| Formula | Symmetry | System | Functional | E_vac − E_CBM [eV] |
|---|---|---|---|---|
| trigonal Li2PbF6 | P-31m, trigonal | (11-20) surface plane, film 5.0 angstroms in thickness | r²SCAN | 5.89 |
| CsNaZnS2 | - | film with its surfaces parallel to the (001) planes, approximately 8 Å thick, indexed in the ordered unit cell, with Te on the outermost S sites | HSEsol | 2.65 |